DFT-PBEsol predicts that MgInAlO4 [No. 160] has a lowest optical phonon at the zone centre (negative if imaginary) of 117.9 cm⁻¹, a mean electronic relative permittivity of 3.642, a long-wavelength refractive index (mean over directions) of 1.908 and a birefringence (extraordinary less ordinary index) of -0.090.

DFT-PBEsol predicts that InAl5As3Bi3 [No. 156] has a lowest optical phonon at the zone centre (negative if imaginary) of 24.81 cm⁻¹, a mean lattice thermal conductivity at 300 K of 9.674 W/(m K), a lattice thermal conductivity across the c axis at 300 K of 11.40 W/(m K) and a mean lattice thermal conductivity at 300 K with a single isotope of each element of 9.675 W/(m K).

DFT (r2SCAN) predicts that Ti4PtLi [No. 123] (-2.4% biaxial strain in the (110) plane) has a lowest optical phonon at the zone centre (negative if imaginary) of 112.1 cm⁻¹.

r²SCAN+D3(BJ) predicts that Na3VS2Se2 [No. 35] has a lowest optical phonon at the zone centre (negative if imaginary) of 23.61 cm⁻¹, a mean electronic relative permittivity of 2.487 and a long-wavelength refractive index (mean over directions) of 1.577.

DFT-PBEsol gives InGa2P3 [Cmc21] (-1.2% biaxial strain in the (100) plane) a lowest optical phonon at the zone centre (negative if imaginary) of 49.96 cm⁻¹.

PET-OMat-S+D3(BJ) (machine-learned potential) predicts that scandium dioxide [No. 12] (+3% uniaxial strain along [100]) has a lowest optical phonon at the zone centre (negative if imaginary) of 195.2 cm⁻¹.

hybrid DFT (HSE06) gives MgHgZn2S4 [No. 160] (+2.4% biaxial strain in the (0001) plane) a lowest optical phonon at the zone centre (negative if imaginary) of 34.93 cm⁻¹.

HISS predicts that CaZr2Pd2 [No. 139] has a lowest optical phonon at the zone centre (negative if imaginary) of 117.4 cm⁻¹.